Computed values

## Al<sub>2</sub>Ca<sub>3</sub>P<sub>4</sub> (space group C2/c, No. 15)
r2SCAN+rVV10 results
magnetic moment per atom: 0.00 μB/atom

## Ga<sub>8</sub>Zn<sub>9</sub>Sr<sub>2</sub> (space group R-3m, No. 166)
r2SCAN meta-GGA results
mean atomic volume: 17.6 A^3/atom

## Fe<sub>4</sub>ZrP<sub>2</sub>H (space group P-4n2, No. 118)
r2SCAN meta-GGA results
density: 6.83 g/cm3
atomisation energy per atom: 4.68 eV per atom
DOS at E<sub>F</sub>: 0.453 per eV per atom

## Pt<sub>3</sub>Ni<sub>2</sub>Th (space group P6/mmm, No. 191)
r2SCAN meta-GGA results
magnetic moment per atom: 0.00 μB/atom

## GeTa2Te4 (space group Cmce)
r2SCAN meta-GGA results
formation energy per atom: -0.42 eV per atom

## magnesium germanium phosphide (space group Pmc2<sub>1</sub>, No. 26)
HSE06 hybrid DFT results
theoretical direct band gap: 1.13 eV
density: 2.99 g/cm3
ΔE vs. competing phases: 39 meV/atom
lab value: MgGeP2 (sphalerite, F-43m): band gap = 2.0 eV, density = 2.92 g/cm³ (298 K, X-ray)

## Mn<sub>2</sub>Zr<sub>3</sub>Si<sub>3</sub> (space group Cmcm, No. 63), transition: Néel
PBE disordered spins, mean field results
T_N^MFA (disordered-spin method): 287 K

## Tl<sub>5</sub>BrF<sub>4</sub> (space group P4, No. 75)
r2SCAN+rVV10 results
density: 8.60 g/cm3
ΔE vs. competing phases: 77 meV/atom
atomisation energy per atom: 3.30 eV per atom